Relaxed structures from a DFT study of these cases:
- a Si dangling bond (backed by three C) with added O near the interface of nitrided SiO2 on the polar faces of 4H-SiC
- a Si dangling bond (backed by three C) near the interface of nitrided SiO2 on the polar faces of 4H-SiC

They can include metastable forms and reference structures, such as a clean host or a free molecule. Learned potentials proposed many of the starting structures, and made any amorphous part.

A periodic cell (C83H2N13O63Si122, charge +2, net moment 1 μB), relaxed in r2SCAN:
283
Lattice="11.0972 0 0 -0.4268 11.089 0 -0.4669 -0.38 26.8402" pbc="T T T"
C 7.985 0.705 0.54
C 2.024 2.059 0.71
C 6.332 6.512 0.743
C 3.276 7.273 0.665
C 0.218 7.935 0.664
C 10.127 2.941 0.79
N 5.005 1.378 0.923
C 1.213 5.052 0.859
N 8.38 8.788 0.888
N 5.406 9.572 0.864
N 2.453 10.256 0.941
N 10.544 10.972 0.897
N 7.092 3.609 0.97
N 4.19 4.28 0.972
N 9.245 5.826 1.006
Si 7.107 10.017 1.239
Si 1.576 0.333 1.349
Si 9.724 1.141 1.294
Si 6.681 1.902 1.341
Si 5.03 7.869 1.273
Si 1.997 8.573 1.328
Si 10.048 9.298 1.285
Si 3.753 2.585 1.352
Si 0.761 3.326 1.416
Si 8.774 4.132 1.42
Si 5.837 4.771 1.429
Si 2.94 5.5 1.42
Si 8.052 7.08 1.397
Si 4.142 10.767 1.354
Si -0.159 6.239 1.457
C 1.581 0.377 3.246
C 9.687 1.132 3.207
C 6.711 1.856 3.238
C 4.99 7.771 3.187
C 1.998 8.493 3.218
C 10.132 9.234 3.203
C 7.13 10.028 3.178
C 4.144 10.734 3.247
C 3.713 2.59 3.256
C 0.746 3.332 3.288
C 8.831 4.087 3.293
C 5.855 4.826 3.298
C 2.882 5.561 3.29
C -0.119 6.285 3.311
C 7.977 7.055 3.275
Si 8.836 10.491 3.836
Si 6.278 0.143 3.872
Si 3.288 0.872 3.887
Si 0.299 1.606 3.878
Si 8.406 2.353 3.881
Si 5.425 3.088 3.893
Si 2.453 3.826 3.907
Si 10.547 4.558 3.914
Si 7.556 5.325 3.914
Si 4.582 6.06 3.898
Si 1.591 6.783 3.901
Si 9.691 7.536 3.898
Si 6.701 8.301 3.853
Si 3.713 9.013 3.862
Si 0.722 9.745 3.868
C 8.84 10.476 5.746
C 6.279 0.135 5.777
C 3.294 0.871 5.785
C 0.304 1.604 5.773
C 8.415 2.347 5.778
C 5.435 3.09 5.786
C 2.451 3.832 5.794
C 10.552 4.566 5.797
C 7.56 5.321 5.798
C 4.583 6.061 5.789
C 1.591 6.788 5.793
C 9.69 7.533 5.787
C 6.696 8.28 5.764
C 3.714 9.002 5.769
C 0.732 9.732 5.769
Si 1.587 0.368 6.394
Si 9.695 1.106 6.387
Si 6.712 1.856 6.411
Si 3.733 2.597 6.408
Si 0.742 3.331 6.403
Si 8.838 4.079 6.401
Si 5.857 4.819 6.417
Si 2.882 5.559 6.412
Si -0.122 6.298 6.405
Si 7.982 7.043 6.412
Si 4.999 7.779 6.413
Si 2.014 8.507 6.42
Si 10.122 9.252 6.405
Si 7.132 9.994 6.399
Si 4.147 10.726 6.41
C 1.588 0.363 8.278
C 9.693 1.102 8.269
C 6.709 1.862 8.304
C 3.736 2.603 8.29
C 0.74 3.336 8.286
C 8.83 4.087 8.275
C 5.851 4.821 8.308
C 2.882 5.563 8.294
C -0.129 6.308 8.284
C 7.984 7.043 8.306
C 4.996 7.777 8.308
C 2.01 8.51 8.321
C 10.123 9.259 8.301
C 7.13 9.994 8.296
C 4.143 10.726 8.309
Si -0.111 -0.109 8.936
Si 7.992 0.625 8.934
Si 5.003 1.362 8.943
Si 2.041 2.077 8.892
Si 10.1 2.834 8.866
Si 7.137 3.59 8.938
Si 1.171 5.093 8.893
Si 9.275 5.8 8.931
Si 6.278 6.543 8.945
Si 8.418 8.768 8.938
Si 5.427 9.492 8.948
Si 4.152 4.325 8.952
Si 3.297 7.277 8.962
Si 0.298 8.018 8.954
Si 2.437 10.232 8.959
C 10.089 2.836 10.715
C -0.106 -0.097 10.84
C 7.991 0.635 10.83
C 4.995 1.368 10.836
C 2.049 2.068 10.755
C 7.141 3.599 10.832
C 1.169 5.111 10.754
C 9.278 5.799 10.83
C 6.277 6.546 10.841
C 8.418 8.78 10.829
C 5.418 9.487 10.849
C 4.15 4.33 10.86
C 3.286 7.273 10.873
C 0.283 8.018 10.861
C 2.426 10.232 10.868
Si 0.728 3.343 11.163
Si 9.709 1.149 11.448
Si 8.866 4.067 11.45
Si 7.993 7.048 11.436
Si 1.588 0.398 11.52
Si 6.699 1.878 11.456
Si 3.704 2.606 11.48
Si 5.864 4.826 11.495
Si 2.845 5.544 11.508
Si -0.122 6.281 11.503
Si 4.993 7.759 11.509
Si 1.983 8.501 11.504
Si 10.117 9.284 11.486
Si 7.122 10.004 11.466
Si 4.14 10.732 11.479
C 0.743 3.326 12.886
C 9.731 1.171 13.34
C 6.689 1.882 13.319
C 8.009 7.049 13.291
C 7.117 10.004 13.347
C 3.694 2.613 13.381
C 8.909 4.045 13.36
C 5.909 4.832 13.403
C 2.83 5.506 13.438
C 4.972 7.726 13.444
C 1.971 8.487 13.38
C 10.113 9.312 13.388
C 4.142 10.715 13.362
C 1.595 0.416 13.5
C -0.123 6.251 13.455
Si 0.358 1.842 13.918
Si 8.407 2.359 13.949
Si 2.213 3.741 13.914
Si -0.373 4.385 13.93
Si 7.664 5.328 13.943
Si 6.258 0.159 13.973
Si 3.336 0.892 14.031
Si 5.425 3.13 14.02
Si 9.67 7.589 13.969
Si 6.726 8.259 13.982
Si 3.682 8.995 13.959
Si 8.806 10.558 13.962
Si 4.555 5.963 14.092
Si 1.569 6.741 14.109
Si 0.712 9.746 14.091
C 0.735 3.3 15.212
O 7.968 5.416 15.546
O 3.642 0.973 15.647
O 8.395 2.187 15.581
O 6.704 8.13 15.607
O 3.463 8.972 15.572
O 8.568 10.747 15.59
N 6.306 0.417 15.704
O 4.526 5.662 15.714
N 9.45 7.792 15.678
N 5.381 3.105 15.77
N 0.708 9.429 15.827
N 1.635 6.811 15.873
Si 7.928 0.749 16.223
Si 5.062 1.466 16.323
H 0.718 3.273 16.3
Si 2.118 8.455 16.324
Si 8.967 6.311 16.45
O 10.368 5.461 16.655
Si 10.441 8.794 16.722
Si 5.013 4.496 16.765
Si 0.606 6.263 17.186
O 6.131 5.175 17.723
O 0.006 7.688 17.717
O 7.915 0.864 17.796
O 3.913 3.927 17.847
O 8.26 6.725 17.803
O 2.569 8.443 17.844
O 9.729 9.7 17.848
O 4.909 1.518 17.933
Si 6.88 6.348 18.549
O 1.149 5.661 18.605
O 5.972 7.675 18.709
O 0.297 0.636 18.827
Si 3.997 2.591 18.781
O 2.517 1.99 18.992
Si 10.007 10.477 19.239
Si 7.619 0.388 19.309
Si 2.471 8.857 19.392
O 6.032 10.339 19.355
O 2.091 10.426 19.421
Si 1.724 0.74 19.595
O 9.01 -0.218 19.823
Si 5.543 8.83 19.76
O 7.424 5.804 19.966
Si 0.679 6.372 20.034
O 3.952 8.757 20.008
O 10.141 6.215 20.128
O 1.425 7.831 20.104
O 7.404 1.744 20.157
O 4.637 2.821 20.235
O -0.379 9.799 20.567
Si 8.803 5.522 20.767
O 8.932 3.896 20.888
O 1.395 0.867 21.191
O 6.226 8.435 21.166
Si 7.925 2.712 21.361
O 1.202 5.635 21.387
Si 5.136 2.617 21.755
Si 0.202 10.661 21.837
O 6.555 3.379 21.939
O 5.426 1.067 22.157
O 8.586 6.151 22.235
O 7.573 10.432 22.172
O 8.667 1.833 22.51
Si 6.594 9.205 22.519
O 10.52 0.01 22.794
O 3.992 3.121 22.766
O 1.265 9.894 22.799
Si 8.969 0.321 23.004
Si 1.306 5.772 22.985
O 5.294 9.801 23.269
O 2.365 6.912 23.433
Si 5.269 0.234 23.534
Si 7.735 6.625 23.498
O 7.332 8.175 23.48
O 1.834 4.372 23.566
O 6.405 5.712 23.674
O -0.08 6.137 23.729
O 3.711 0.223 23.888
Si 3.19 3.659 24.044
Si 2.027 10.353 24.156
O 8.622 0.014 24.579
O 4.589 7.317 24.735
O 6.128 0.872 24.78
O 4.199 4.682 24.798
Si 5.301 5.858 24.825
O 8.645 6.548 24.821
Si 2.994 7.53 24.772
O 2.553 9.051 24.945
O 1.496 0.123 25.132
O 2.653 2.534 25.081
Si 10.132 6.049 25.072
O -0.055 2.161 25.202
O 8.26 2.379 25.349
Si 7.593 0.873 25.495
O 9.989 4.475 25.465
Si 1.422 1.65 25.665
Si 9.731 2.913 25.803
O 2.52 6.695 26.12
O -0.27 7.157 26.112
O 6.139 5.862 26.212
H 0.791 4.674 26.608

A periodic cell (C83H2N13O63Si122, charge +3), relaxed in r2SCAN:
283
Lattice="11.0972 0 0 -0.4268 11.089 0 -0.4669 -0.38 26.8402" pbc="T T T"
C 7.983 0.706 0.537
C 3.269 7.263 0.65
C 2.022 2.06 0.708
C 6.324 6.51 0.735
C 0.224 7.926 0.65
C 10.125 2.942 0.786
N 5.003 1.379 0.922
C 1.21 5.048 0.855
N 8.382 8.787 0.889
N 5.405 9.575 0.863
N 2.453 10.26 0.94
N 10.543 10.973 0.897
N 7.09 3.609 0.969
N 4.186 4.277 0.972
N 9.242 5.826 1.006
Si 7.107 10.023 1.233
Si 1.575 0.337 1.345
Si 9.72 1.144 1.289
Si 6.68 1.901 1.336
Si 3.75 2.582 1.348
Si 5.031 7.878 1.272
Si 1.999 8.586 1.326
Si 10.049 9.305 1.281
Si 0.758 3.323 1.413
Si 8.773 4.13 1.417
Si 5.833 4.766 1.427
Si 2.936 5.492 1.418
Si 8.054 7.082 1.396
Si 4.142 10.771 1.351
Si -0.161 6.232 1.453
C 1.58 0.377 3.244
C 9.686 1.132 3.203
C 6.71 1.856 3.236
C 4.987 7.769 3.181
C 2 8.491 3.211
C 10.132 9.232 3.2
C 7.129 10.027 3.175
C 4.144 10.735 3.245
C 3.712 2.589 3.254
C 0.744 3.331 3.287
C 8.829 4.086 3.291
C 5.852 4.825 3.298
C 2.879 5.559 3.288
C -0.122 6.284 3.307
C 7.972 7.054 3.273
Si 8.834 10.494 3.833
Si 6.276 0.145 3.871
Si 3.286 0.873 3.887
Si 0.297 1.607 3.876
Si 8.404 2.354 3.88
Si 5.422 3.087 3.892
Si 2.45 3.824 3.906
Si 10.544 4.556 3.912
Si 7.553 5.323 3.913
Si 4.578 6.059 3.896
Si 1.589 6.781 3.897
Si 9.69 7.535 3.895
Si 6.7 8.303 3.853
Si 3.713 9.018 3.862
Si 0.721 9.749 3.866
C 8.837 10.475 5.743
C 6.277 0.135 5.775
C 3.291 0.87 5.784
C 0.301 1.603 5.771
C 8.412 2.347 5.776
C 5.431 3.089 5.786
C 2.448 3.83 5.794
C 10.548 4.565 5.795
C 7.556 5.32 5.796
C 4.579 6.061 5.786
C 1.587 6.788 5.791
C 9.686 7.533 5.784
C 6.692 8.28 5.762
C 3.711 9.002 5.767
C 0.73 9.73 5.766
Si 1.585 0.368 6.395
Si 9.692 1.105 6.386
Si 6.71 1.855 6.411
Si 3.73 2.595 6.409
Si 0.739 3.33 6.401
Si 8.835 4.078 6.398
Si 5.853 4.818 6.415
Si 2.879 5.557 6.409
Si -0.125 6.296 6.401
Si 7.978 7.042 6.409
Si 4.996 7.777 6.413
Si 2.012 8.506 6.419
Si 10.119 9.251 6.403
Si 7.13 9.993 6.398
Si 4.146 10.725 6.41
C 1.585 0.364 8.279
C 9.689 1.102 8.268
C 6.705 1.862 8.303
C 3.732 2.603 8.293
C 0.736 3.337 8.285
C 8.826 4.088 8.274
C 5.847 4.821 8.306
C 2.878 5.562 8.292
C -0.134 6.309 8.281
C 7.98 7.045 8.303
C 4.993 7.778 8.305
C 2.008 8.511 8.319
C 10.12 9.26 8.299
C 7.127 9.994 8.294
C 4.141 10.726 8.308
Si -0.114 -0.108 8.935
Si 7.989 0.625 8.934
Si 5.001 1.362 8.944
Si 2.035 2.079 8.891
Si 10.095 2.835 8.862
Si 7.133 3.59 8.936
Si 1.167 5.094 8.887
Si 9.27 5.801 8.925
Si 6.274 6.542 8.941
Si 8.415 8.77 8.935
Si 5.424 9.492 8.948
Si 4.149 4.325 8.951
Si 3.294 7.276 8.959
Si 0.296 8.02 8.951
Si 2.435 10.234 8.959
C 10.084 2.838 10.713
C -0.108 -0.095 10.839
C 7.988 0.635 10.83
C 4.991 1.369 10.837
C 2.044 2.071 10.76
C 7.137 3.6 10.83
C 1.164 5.113 10.752
C 9.275 5.8 10.826
C 6.273 6.546 10.835
C 8.416 8.782 10.827
C 5.416 9.487 10.847
C 4.146 4.332 10.859
C 3.282 7.273 10.868
C 0.281 8.02 10.859
C 2.425 10.233 10.868
Si 0.719 3.349 11.156
Si 9.705 1.148 11.447
Si 8.86 4.068 11.445
Si 7.987 7.053 11.431
Si 1.587 0.397 11.521
Si 6.697 1.877 11.457
Si 3.704 2.607 11.482
Si 5.861 4.827 11.495
Si 2.843 5.546 11.506
Si -0.127 6.285 11.495
Si 4.992 7.76 11.507
Si 1.986 8.503 11.502
Si 10.116 9.287 11.484
Si 7.118 10.002 11.47
Si 4.14 10.732 11.479
C 0.751 3.317 12.884
C 9.731 1.171 13.337
C 6.689 1.883 13.319
C 8.013 7.04 13.282
C 7.115 10.002 13.349
C 3.695 2.614 13.382
C 8.912 4.04 13.353
C 5.908 4.831 13.403
C 2.825 5.503 13.434
C -0.119 6.241 13.448
C 4.963 7.72 13.426
C 1.974 8.484 13.379
C 10.116 9.316 13.386
C 4.144 10.716 13.363
C 1.597 0.413 13.502
Si 0.355 1.836 13.918
Si 2.216 3.742 13.916
Si -0.381 4.388 13.936
Si 7.661 5.331 13.949
Si 6.259 0.16 13.981
Si 3.338 0.894 14.037
Si 8.405 2.357 13.953
Si 5.425 3.131 14.029
Si 9.664 7.603 13.972
Si 6.718 8.268 14.042
Si 3.69 8.999 13.964
Si 8.801 10.56 13.968
Si 4.554 5.969 14.099
Si 1.572 6.745 14.117
Si 0.716 9.748 14.098
C 0.727 3.301 15.202
O 7.986 5.398 15.544
O 3.646 0.974 15.65
O 8.399 2.186 15.582
O 6.767 8.082 15.611
O 3.468 8.971 15.572
O 8.576 10.75 15.593
N 6.31 0.419 15.707
O 4.511 5.654 15.713
N 9.488 7.777 15.678
N 5.384 3.105 15.774
N 0.717 9.425 15.829
N 1.64 6.809 15.875
Si 7.933 0.748 16.232
Si 5.065 1.467 16.332
H 0.699 3.281 16.291
Si 2.13 8.45 16.332
Si 8.968 6.305 16.455
O 10.376 5.458 16.65
Si 10.453 8.797 16.736
Si 5.014 4.5 16.772
Si 0.611 6.259 17.192
O 6.137 5.186 17.715
O 0.015 7.686 17.721
O 7.919 0.867 17.802
O 8.273 6.723 17.807
O 2.578 8.433 17.85
O 9.737 9.704 17.849
O 4.911 1.519 17.938
O 3.916 3.927 17.851
Si 6.884 6.358 18.548
O 1.154 5.656 18.607
O 5.976 7.682 18.71
O 0.295 0.641 18.836
Si 3.999 2.592 18.789
O 2.52 1.989 18.996
Si 10.008 10.48 19.247
Si 7.619 0.389 19.316
Si 2.475 8.855 19.398
O 6.028 10.346 19.359
O 2.087 10.422 19.411
Si 1.727 0.739 19.599
O 9.008 -0.226 19.827
Si 5.545 8.834 19.762
O 7.427 5.811 19.965
Si 0.683 6.369 20.037
O 3.955 8.76 20.016
O 10.147 6.215 20.129
O 1.43 7.828 20.106
O 7.409 1.745 20.163
O 4.641 2.826 20.239
O -0.376 9.795 20.569
Si 8.805 5.526 20.766
O 8.933 3.901 20.891
O 1.405 0.859 21.197
O 6.231 8.439 21.167
Si 7.93 2.715 21.365
O 1.21 5.627 21.385
Si 5.141 2.617 21.758
Si 0.206 10.657 21.84
O 6.56 3.377 21.948
O 5.422 1.064 22.157
O 8.591 6.157 22.236
O 7.568 10.441 22.179
O 8.676 1.839 22.515
Si 6.594 9.209 22.52
O 10.523 0.007 22.796
O 3.997 3.122 22.771
O 1.265 9.886 22.804
Si 8.974 0.324 23.004
Si 1.315 5.768 22.98
O 5.29 9.798 23.271
O 2.377 6.909 23.428
Si 5.266 0.232 23.532
Si 7.739 6.634 23.495
O 7.332 8.181 23.486
O 1.837 4.372 23.575
O 6.412 5.716 23.677
O -0.069 6.143 23.728
O 3.71 0.22 23.898
Si 3.195 3.658 24.047
Si 2.025 10.352 24.158
O 8.631 0.02 24.583
O 6.127 0.871 24.779
O 4.202 4.683 24.807
Si 5.303 5.857 24.821
O 8.651 6.557 24.822
O 4.59 7.317 24.754
Si 2.996 7.534 24.763
O 2.546 9.048 24.955
O 1.494 0.121 25.137
O 2.657 2.534 25.087
Si 10.136 6.047 25.06
O -0.056 2.164 25.201
O 8.254 2.386 25.351
Si 7.592 0.877 25.486
O 9.991 4.479 25.467
Si 1.422 1.65 25.66
Si 9.729 2.914 25.796
O 2.519 6.69 26.12
O -0.263 7.164 26.109
O 6.14 5.864 26.216
H 0.789 4.666 26.605

A periodic cell (C83H2N13O63Si122, charge +1), relaxed in r2SCAN:
283
Lattice="11.0972 0 0 -0.4268 11.089 0 -0.4669 -0.38 26.8402" pbc="T T T"
C 8.01 0.718 0.545
C 0.23 7.952 0.649
C 2.052 2.07 0.71
C 6.36 6.521 0.727
C 3.31 7.288 0.658
C 10.157 2.951 0.795
N 5.032 1.39 0.922
C 1.243 5.064 0.859
N 8.399 8.796 0.874
N 5.431 9.577 0.856
N 2.477 10.261 0.932
N 10.569 10.981 0.893
N 7.123 3.618 0.971
N 4.221 4.293 0.966
N 9.274 5.829 0.993
Si 7.13 10.02 1.241
Si 9.756 1.148 1.301
Si 6.707 1.915 1.349
Si 5.05 7.859 1.253
Si 2.019 8.557 1.296
Si 10.072 9.296 1.275
Si 4.166 10.769 1.349
Si 1.603 0.335 1.351
Si 3.783 2.599 1.354
Si 0.791 3.341 1.422
Si 8.804 4.144 1.424
Si 5.869 4.786 1.426
Si 2.971 5.522 1.413
Si -0.133 6.256 1.444
Si 8.072 7.082 1.379
C 1.605 0.391 3.245
C 9.714 1.147 3.212
C 6.738 1.87 3.243
C 5.021 7.78 3.181
C 2.02 8.504 3.207
C 10.154 9.248 3.2
C 7.159 10.04 3.176
C 4.17 10.745 3.24
C 3.739 2.603 3.257
C 0.774 3.345 3.294
C 8.862 4.099 3.297
C 5.884 4.838 3.299
C 2.91 5.572 3.287
C -0.092 6.297 3.303
C 8.007 7.064 3.264
Si 6.728 8.307 3.839
Si 3.738 9.015 3.839
Si 8.868 10.501 3.834
Si 6.306 0.152 3.864
Si 3.315 0.881 3.881
Si 0.329 1.617 3.882
Si 8.438 2.365 3.885
Si 5.452 3.099 3.894
Si 2.48 3.839 3.909
Si 10.577 4.572 3.917
Si 7.588 5.337 3.914
Si 4.609 6.072 3.894
Si 1.618 6.796 3.89
Si 9.72 7.547 3.89
Si 0.753 9.75 3.857
C 6.31 0.152 5.769
C 3.32 0.886 5.782
C 0.332 1.624 5.785
C 8.445 2.366 5.785
C 5.456 3.102 5.792
C 2.473 3.844 5.804
C 10.582 4.581 5.808
C 7.593 5.331 5.804
C 4.606 6.071 5.791
C 1.617 6.802 5.789
C 9.724 7.547 5.788
C 6.729 8.294 5.756
C 3.743 9.015 5.751
C 0.761 9.755 5.765
C 8.871 10.501 5.752
Si 1.615 0.392 6.396
Si 9.723 1.134 6.399
Si 6.74 1.873 6.404
Si 3.749 2.608 6.413
Si 0.764 3.349 6.418
Si 8.871 4.092 6.414
Si 5.884 4.833 6.408
Si 2.897 5.573 6.412
Si -0.091 6.313 6.41
Si 8.013 7.062 6.4
Si 5.026 7.796 6.391
Si 2.042 8.527 6.394
Si 10.151 9.274 6.39
Si 7.162 10.014 6.384
Si 4.176 10.74 6.385
C 1.621 0.398 8.296
C 9.729 1.143 8.302
C 6.745 1.881 8.302
C 3.75 2.611 8.311
C 0.764 3.353 8.32
C 8.875 4.096 8.308
C 5.885 4.831 8.301
C 2.894 5.568 8.308
C -0.09 6.314 8.307
C 8.017 7.06 8.299
C 5.026 7.791 8.287
C 2.042 8.528 8.294
C 10.155 9.281 8.287
C 7.165 10.016 8.284
C 4.18 10.741 8.284
Si -0.085 -0.086 8.921
Si 8.024 0.648 8.925
Si 5.039 1.376 8.913
Si 2.042 2.117 8.939
Si 10.151 2.869 8.938
Si 7.172 3.61 8.935
Si 4.181 4.341 8.928
Si 1.187 5.083 8.942
Si 9.3 5.823 8.929
Si 6.304 6.561 8.916
Si 3.321 7.292 8.925
Si 0.329 8.045 8.921
Si 8.447 8.792 8.911
Si 5.459 9.509 8.915
Si 2.474 10.251 8.916
C -0.076 -0.072 10.825
C 8.033 0.655 10.835
C 5.051 1.373 10.804
C 7.186 3.622 10.844
C 4.186 4.339 10.829
C 9.302 5.83 10.835
C 6.302 6.561 10.811
C 3.312 7.279 10.832
C 0.32 8.053 10.823
C 8.449 8.804 10.804
C 5.457 9.497 10.819
C 2.48 10.24 10.817
C 2.045 2.115 10.865
C 10.156 2.88 10.858
C 1.181 5.085 10.864
Si 6.751 1.895 11.437
Si 3.782 2.604 11.417
Si 8.011 7.077 11.397
Si 2.029 8.514 11.437
Si 10.149 9.307 11.439
Si 7.157 10.015 11.435
Si 4.19 10.737 11.425
Si 1.638 0.364 11.46
Si 9.744 1.152 11.454
Si 0.762 3.36 11.462
Si 8.89 4.121 11.498
Si 5.894 4.844 11.456
Si 2.9 5.552 11.465
Si -0.103 6.34 11.473
Si 5.016 7.767 11.454
C 7.993 7.104 13.246
C 6.76 1.91 13.31
C 3.803 2.584 13.287
C 2.025 8.491 13.312
C 10.133 9.36 13.338
C 7.135 10.024 13.333
C 4.189 10.726 13.312
C 1.665 0.333 13.395
C 9.758 1.178 13.378
C 0.674 3.47 13.409
C 5.902 4.853 13.363
C 2.888 5.516 13.398
C -0.121 6.409 13.387
C 4.986 7.745 13.375
C 8.893 4.151 13.47
Si 6.295 0.183 13.93
Si 0.416 1.595 13.884
Si 2.508 3.744 13.867
Si 7.598 5.409 13.935
Si 9.653 7.668 13.91
Si 6.685 8.293 13.907
Si 3.723 9.009 13.898
Si 3.382 0.876 13.957
Si 8.455 2.408 13.986
Si 5.496 3.139 13.978
Si 1.624 6.767 14.006
Si 0.748 9.68 14.031
Si 8.819 10.549 13.966
Si 10.558 4.774 14.128
Si 4.592 5.995 14.054
C 1.274 2.84 14.932
O 7.718 5.688 15.547
O 6.69 8.126 15.543
O 3.512 8.978 15.517
O 3.65 0.957 15.576
O 8.421 2.197 15.617
N 9.343 7.937 15.587
O 8.572 10.751 15.596
N 6.315 0.422 15.664
N 5.378 3.099 15.733
O 4.541 5.657 15.679
H 0.754 3.313 15.753
O -0.257 5.021 15.795
N 1.766 6.756 15.752
N 0.741 9.299 15.764
Si 7.9 7.209 16.142
Si 7.924 0.747 16.213
Si 2.187 8.38 16.239
Si 5.056 1.451 16.267
Si 4.979 4.474 16.736
Si -0.612 8.631 16.658
Si 0.628 6 16.844
O -0.158 7.285 17.435
O 6.051 5.162 17.74
O 7.85 7.128 17.729
O 7.87 0.796 17.787
O 3.862 3.869 17.793
O 2.586 8.332 17.772
O 4.855 1.469 17.869
O 10.002 9.523 17.896
O 1.036 5.431 18.364
Si 6.68 6.393 18.585
Si 3.898 2.508 18.703
O 2.398 1.91 18.832
O 5.578 7.539 18.879
O 0.038 0.675 18.953
O 1.788 10.344 19.148
Si 7.527 0.203 19.25
Si 2.287 8.811 19.272
O 5.837 10.266 19.255
Si 9.946 10.35 19.274
Si 1.574 0.708 19.503
O 8.404 10.454 19.653
Si 0.598 6.21 19.808
O 1.222 7.728 19.842
Si 5.282 8.829 19.816
O 7.401 5.82 19.89
O 10.075 6.038 19.953
O 3.685 8.862 20.074
O 7.408 1.526 20.157
O 4.495 2.649 20.187
O 8.834 3.775 20.718
Si 8.757 5.404 20.665
O -0.447 9.786 20.653
O 1.465 0.804 21.128
O 1.159 5.622 21.242
O 6.015 8.534 21.209
Si 7.858 2.607 21.283
Si 5.065 2.507 21.695
O 6.473 3.307 21.771
Si 0.204 10.686 21.86
O 5.42 0.987 22.163
O 8.591 5.975 22.16
O 7.648 10.382 22.151
O 8.588 1.826 22.502
Si 6.616 9.202 22.532
O 3.961 3.037 22.723
O 10.539 0.138 22.79
O 1.248 9.91 22.822
Si 1.288 5.757 22.861
Si 8.964 0.331 23.007
O 7.399 8.073 23.323
O 1.834 4.347 23.413
Si 7.76 6.518 23.421
O 2.346 6.883 23.358
O 5.434 9.823 23.435
Si 5.302 0.232 23.597
O 6.415 5.642 23.635
O -0.079 6.107 23.654
O 3.741 0.174 23.924
Si 3.164 3.643 23.977
Si 2.038 10.325 24.183
O 8.596 0.016 24.568
O 4.586 7.281 24.609
O 4.189 4.658 24.711
O 8.665 6.481 24.743
Si 2.985 7.466 24.725
O 6.133 0.959 24.805
Si 5.299 5.83 24.781
O 2.541 8.991 24.916
O 2.622 2.545 25.034
Si 10.168 6.042 25.035
O 1.521 0.11 25.154
O -0.051 2.128 25.203
O 8.294 2.391 25.347
O 10.051 4.467 25.445
Si 7.605 0.901 25.515
Si 1.432 1.644 25.673
Si 9.764 2.919 25.813
O 2.562 6.652 26.083
O -0.272 7.147 26.073
O 6.115 5.85 26.175
H 0.822 4.685 26.609
